Computed values

formula & symmetry & case & theory & calculated band gap [eV] \\
\hline
MoSi2 & Pnma & (001) surface, 12.5 Å film & BLYP & 0.00 \\
RuRh₂ & No. 164 & - & PBEsol & 0.00 \\
Mg₈La & - & (110)-cut slab, about 14 Å thick ({100} on the underlying cubic axes), with Cd for the outermost Mg & r2SCAN & 0.00 \\
Y5Ag & P4/mmm & (110) surface, 5.0 Å film & HSE06 & 0.00 \\